First-principles data

Q: What does LAK + Landauer transport give for the asymmetric 61.9° grain boundary (1 -5 5)/(-7 -1 1) (Σ17) in A15 Mo3Si (remark: the same calculation in r2SCAN missed its lab check on pure metals' clean boundaries; may not be converged)?
A: The RA product is 1.78 fΩ m², the electron reflection coefficient R (mean), (1 -5 5) side incidence is 57.7 %, the electron reflection coefficient R (mean), (-7 -1 1) side incidence is 59.4 % and the Landauer G/A is 0.3290 ×10¹⁵ S/m².